Computed values

[r2SCAN+rVV10] LaPSe4 in P21/m (remark: has imaginary modes; without LO-TO splitting): highest phonon wavenumber at q = 0 (without LO–TO splitting) = 473 cm⁻¹
[r2SCAN+rVV10 and r2SCAN] defect chalcopyrite zinc aluminum telluride: ⟨ħω_LO⟩ = 31 meV
[HSE06 with spin–orbit coupling] tetragonal InNi₂Zr₂Sb in I-42d, No. 122: number density of carriers of each sign without doping at 300 K = 7.8e+14 cm⁻³, number density of carriers of each sign without doping at 600 K = 7.4e+17 cm⁻³, number density of carriers of each sign without doping at 900 K = 9.6e+18 cm⁻³
[r2SCAN with spin–orbit coupling] BaSb2B4O12 in C2/c, electrons: S at carrier concentration 1e+18 cm⁻³ and T = 900 K = -595 uV/K, S at carrier concentration 1e+19 cm⁻³ and T = 900 K = -398 uV/K, S at carrier concentration 1e+20 cm⁻³ and T = 900 K = -209 uV/K, S at carrier concentration 1e+21 cm⁻³ and T = 900 K = -56 uV/K
[r2SCAN with spin–orbit coupling] orthorhombic Sr₃GeS₄ in Pmn2₁, No. 31, electron carriers: S at carrier concentration 1e+18 cm⁻³ and T = 300 K = -499 uV/K, S at carrier concentration 1e+19 cm⁻³ and T = 300 K = -301 uV/K, S at carrier concentration 1e+20 cm⁻³ and T = 300 K = -112 uV/K, S at carrier concentration 1e+21 cm⁻³ and T = 300 K = -41 uV/K
[r2SCAN] eulytite (bismuth orthosilicate), 600 K: median free path ℓ of the phonons that carry heat = 28 nm, median vg of heat-carrying phonons = 2.4 km/s, median phonon scattering time for heat-carrying modes = 9.7 ps
[r2SCAN] monoclinic scandium sesquiselenide (Sc₂Se₃) in C2/c, No. 15, 600 K: median free path ℓ of the phonons that carry heat = 18 nm, median vg of heat-carrying phonons = 2.4 km/s, median phonon scattering time for heat-carrying modes = 6.7 ps
[r2SCAN+rVV10] Sn3Te4 in R-3m: mean onsite force constant of the tin atoms = 66 N/m, mean onsite force constant of the tellurium atoms = 66 N/m
[r2SCAN with spin–orbit coupling] TlHPO3 in P21/c, holes: S at carrier concentration 1e+18 cm⁻³ and T = 900 K = 738 uV/K, S at carrier concentration 1e+19 cm⁻³ and T = 900 K = 539 uV/K, S at carrier concentration 1e+20 cm⁻³ and T = 900 K = 341 uV/K, S at carrier concentration 1e+21 cm⁻³ and T = 900 K = 146 uV/K
[r2SCAN+U] cubic Mn₃Cr₄CmO₁₂ in Im-3, No. 204 (remark: without LO-TO splitting): highest phonon wavenumber at q = 0 (without LO–TO splitting) = 656 cm⁻¹
[r2SCAN] black zinc diphosphide: average linear thermal expansion coefficient at 300 K = 7.0 ppm/°C, linear thermal expansivity α averaged over the range 300–1000 K = 8.0 ppm/°C, mean linear CTE at 300 K (full QHA) = 7.2 ppm/°C, Gruneisen constant at 300 K = 0.86, thermal pressure slope αV·KT at 300 K = 1.5 MPa/K, ZPE-induced relative change in equilibrium volume = 0.56 % of volume
[r2SCAN+rVV10] monoclinic CdHg₂Se₃ in Cc, No. 9 (remark: may be too low, without LO-TO splitting): phonon cutoff frequency = 191 cm⁻¹
[r2SCAN with spin–orbit coupling] monoclinic CuAs₃O₈ in C2/m, No. 12 (remark: The undoped crystal's own electrons and holes change the coefficient by 10 μV/K or more up to 10²⁰ per cm³ at 300 K, up to 10²¹ at 600 K and up to 10²¹ at 900 K, and the second set's often at heavier doping and lower temperature too. Those values, of which some even have their sign reversed, hang on the gap, and on giving electrons and holes the same relaxation time. r2SCAN usually makes a gap too narrow. HSE06 gives these bands a gap of 0.96 eV; The holes are so heavy that they may hop rather than move in bands, which the calculation assumes): intrinsic Seebeck coefficient at 300 K = -178 uV/K, intrinsic Seebeck coefficient at 600 K = -131 uV/K, intrinsic Seebeck coefficient at 900 K = -121 uV/K
[r2SCAN+rVV10] trigonal ordered Hg₀.₅Cd₀.₅Te in P3m1, No. 156: mean phonon frequency = 92 cm⁻¹, θD (from mean phonon frequency) = 177 K, widest phononic band gap = 0 cm⁻¹, zero-point energy = 17.1 meV per atom, cV(298 K) = 0.172 kJ/(kg K)
[r2SCAN with spin–orbit coupling] MgSb2F12 in P-1, holes (remark: The holes are so heavy that they may hop rather than move in bands, which the calculation assumes): max. power factor/τ (T = 300 K) = 6.5 ×10¹⁰ W/(m K² s), max. power factor/τ (T = 600 K) = 7.2 ×10¹⁰ W/(m K² s), max. power factor/τ (T = 900 K) = 6.6 ×10¹⁰ W/(m K² s)
[HSE06 with spin–orbit coupling] monoclinic Cu₃AsSeS₃ in Cm, No. 8: electrical conductivity per relaxation time σ/τ of the undoped material at 300 K = 0.00069 ×10¹⁸ per Ω m s, electrical conductivity per relaxation time σ/τ of the undoped material at 600 K = 0.10 ×10¹⁸ per Ω m s, electrical conductivity per relaxation time σ/τ of the undoped material at 900 K = 0.74 ×10¹⁸ per Ω m s